Calculated properties

| Formula | Functional | Stretched Si-I bond length in the TS geometry (bond breaking) [Å] | TS imaginary mode frequency with a frozen slab (absolute value) [cm⁻¹] | Total net Bader charge of the adsorbed species in the TS geometry [e] | E_ZPE(TS) − E_ZPE(IS) [eV] |
|---|---|---|---|---|---|
| *SiH₂I → *SiH₂ + *I on the Co/Si-terminated CoSi₂(110) facet | rev-vdW-DF2 | 2.96 | 26 | 0.01 | -0.02 |